{"compound": "BiSbSe2Te", "system": "sheet, +2% biaxial strain in its plane", "method": "HSE06@PBE", "computed smallest direct gap [eV]": 1.562}
{"compound": "Ga6PAs5", "space_group": "P3m1", "system": "on the lattice of Al6PAs5", "method": "DFT-r2SCAN", "computed smallest direct gap [eV]": 1.026}
{"compound": "ScTaO4", "space_group": "I-4m2", "system": "under uniaxial strain of -3% in the [100] direction", "method": "DFT-HSE06", "computed smallest direct gap [eV]": 4.485}
{"compound": "HfGeO4", "space_group": "P-4m2", "system": "lattice fixed to that of HfZrO4", "method": "DFT-r2SCAN", "computed smallest direct gap [eV]": 0.489}